Simulation summary

Formula  Symmetry  Method  Remark  Result
Y6SiTe3S2  C2/m  r2SCAN+SOC  doubtful: it includes the strain energy of another functional's geometry  heat of formation -1.76 eV/atom
D022 vanadium trialuminide  -  HSE12s  -  density of states N(E) averaged over approximately EF ± 0.4 eV 0.204 states/eV per atom
Fr2CuF5  P4/mmm  DFT (r2SCAN)  doubtful: a reported test of magnetic order or of stability may not show what is said of it  highest spin magnetic moment among all atomic sites 1.161 μ_B
monoclinic PtAu2Cu3  C2/m, monoclinic  DFT (PBEsol)  -  density of states N(E) averaged over approximately EF ± 0.4 eV 0.312 states/eV per atom